DFT results

r2SCAN ΔSCF predicts that a random atom in amorphous Ga-Zn-O with Ga:Zn = 1:1 (non-defective) (remark: not checked against measurements; a learned potential made the glass) has a 1σ width of the Zn 2p core-level shift (CLS) distribution for 16 sites of 0.41 eV, an average Zn 2p chemical shift for zinc bonded to 4 O (11 sites, relative to the mean zinc binding energy in the defect-free film) of 0.11 eV and an average Zn 2p chemical shift for zinc bonded to 5 O (3 sites, relative to the mean zinc binding energy in the defect-free film) of -0.16 eV. rev-vdW-DF2//r2SCAN+rVV10 gives the reaction O-SiHCl2* + H2O → O-SiCl2(OH)* + H2 (co-reactant's ligand exchange; following O-H* + SiHCl3 → O-SiHCl2* + HCl; the grafted Si is bonded to one O of the surface) on α-cristobalite SiO2(101) with a single-silanol density of 4.9 nm⁻² (lateral cell size 1.63 nm²) (remark: r2SCAN+rVV10 missed its lab check on barriers) a ΔE‡ relative to the adsorbed reactants of 1.27 eV, an E(TS) − E(separated reactants) of 0.60 eV and a reverse barrier height measured from the adsorbed product state of 1.75 eV. r2SCAN+rVV10 gives monoclinic P21/c ZrO2 co-doped with Ba (6.25%) and Ta (12.5%) on the cation sublattice (fully relaxed, single Zr26Ta4Ba2O64 SQS) (remark: not checked against measurements) a one third of the trace of the optical dielectric tensor of 4.95. HSE06 hybrid DFT gives the Mg–vacancy complex (Mg_Hf–V_O) in orthorhombic HfO2 (No. 29) (charge -1, spin 1/2, on the O site with 3 Hf at a mean 2.10 Å, about C1 symmetry, nucleus: O with 4 Hf at 2.10 to 2.32 Å, 2.2 Å from the atom with the most spin) (remark: the electron may be partly the host's own) a Fermi contact hyperfine coupling a_iso of ¹⁷O of -17.9 MHz, an anisotropic part b of the ¹⁷O hyperfine interaction (A∥ = a_iso + 2b) of -4.70 MHz, a ¹⁷O quadrupolar coupling constant CQ of -1.02 MHz, an asymmetry of the EFG tensor of 0.84, an integrated spin magnetization in the atom's Voronoi volume of 0.076 electrons and an atomic s spin population ρs (PAW sphere) of 0.002 electrons.